Calculations on a neutral vacant O site (Va_{O}) (3-fold site) in a sheet of AgSeO3 (20-atom cell) with GGA-PBEsol (remark: doubtful) yield a work function of 5.8 eV.
Calculations on PdBaGe(001) surface in P213 (13.5 Å film) with HSE yield a work function of 3.0 eV.
Calculations on the (110) surface of Zr2MoAu in P4/mmm (9.6 Å film) with GGA-PBEsol yield a work function of 4.2 eV.
With TM, we obtain for the (100) surface of YRhNiB2C in I-4m2 (7.2 Å film) a work function of 4.2 eV.
With GGA-PBEsol, we obtain for Cu4NiCo(010) surface in Cm (3.7 Å film) a work function of 4.6 eV.
Calculations on a (001) film of MgZr (about 10 Å thick ({100} on the underlying cubic axes), with Ag for the outermost Mg) with EV93 yield a work function of 2.9 eV.
Calculations on Ba4TeI4(010) surface in C2/m (7.3 Å film) with HSEsol yield a work function of 2.0 eV.
Calculations on GaCu3Ca2(10-10) surface in P63/mmc (13.8 Å film) with HISS yield a work function of 2.4 eV.
Calculations on PtIrLaSi2(100) surface in P4/nmm (6.3 Å film) with r²SCAN yield a work function of 4.0 eV.
With r²SCAN, we obtain for the (100) surface of ZrMnPt2 in I4/mmm (8.0 Å film) a work function of 4.1 eV.
Calculations on Cu5Rh(110) surface in P4/mmm (7.3 Å film) with r²SCAN yield a work function of 4.7 eV.
With r2SCAN+SOC, we obtain for ZrY2N3(10-10) surface in P-3m1 (5.8 Å film) a work function of 3.2 eV.
Calculations on Al2NiY(100) surface in Cmmm (6.2 Å film) with r²SCAN yield a work function of 4.1 eV.
With r2SCAN+SOC, we obtain for Hf5CN4(110) surface in C2/m (6.0 Å film) a work function of 3.5 eV.
With HSE, we obtain for W4Ti(110) surface in I4/m (5.0 Å film) a work function of 4.2 eV.
With GGA-PBEsol, we obtain for the (110) surface of FeCo2Al3 in P4/mmm (6.0 Å film) a work function of 4.9 eV.
Calculations on an ultrathin sheet of SnMnSe4 in C2/m (2 layers) with optB86b-vdW yield a work function of 5.8 eV.
With HSE, we obtain for AgNiSc2(110) surface in P4/mmm (6.7 Å film) a work function of 3.3 eV.
With GGA-PBEsol, we obtain for CuBa2O3(100) surface in Immm (3.8 Å film) (remark: doubtful) a work function of 1.3 eV.
Calculations on AgPdCa4(101) surface in P4/mcc (9.5 Å film) with DFT-LDA yield a work function of 3.0 eV.
Calculations on Al2CuCo3(110) surface in P4mm (3.9 Å film) with HSE yield a work function of 4.3 eV.
Calculations on Cu5Sc6Mg(010) surface in Cmmm (13.8 Å film) with GGA-PBEsol yield a work function of 3.5 eV.
Calculations on Nb(111) surface in Fd-3m (15.4 Å film) with vdW-DF2 yield a work function of 4.6 eV. Experimentally, Nb (Im-3m) has a work function of 4.37 eV (single crystal, (111) face, recommended from several methods).
With GGA-PBEsol, we obtain for Mo6WNb2(100) surface in C2/m (12.1 Å film) a work function of 4.0 eV.
With HSE, we obtain for Sn2LaLi(100) surface in Cmcm (11.3 Å film) a work function of 3.3 eV.
With BLYP, we obtain for the (101) surface of RhGa4 in P-421c (7.9 Å film) a work function of 3.4 eV.
Calculations on a thin (111)-oriented layer of GaMg3 (about 12 Å thick, with Al for the outermost Ga) with MVS (remark: doubtful: the run may have ended in a false, metastable or unconverged electronic or spin state) yield a work function of 3.8 eV.
With HSE, we obtain for a thin (001)-oriented layer of NiYMg2 (about 12 Å thick (on the ordered crystal's own axes), with Zn for the outermost Mg) a work function of 3.9 eV.
With r²SCAN, we obtain for the (110) surface of LaY5Al4 in P4/mmm (5.0 Å film) a work function of 3.0 eV.
Calculations on the (010) surface of MnFe2Ni3 in Amm2 (6.9 Å film) with r²SCAN yield a work function of 4.4 eV.
With GGA-PBEsol, we obtain for the (11-20) surface of RuCoCu2Al6 in P3m1 (6.1 Å film) a work function of 4.7 eV.
Calculations on ordered Ba0.8Sr0.2Au(110) surface in P4/mmm (8.3 Å film) with HSE yield a work function of 2.4 eV.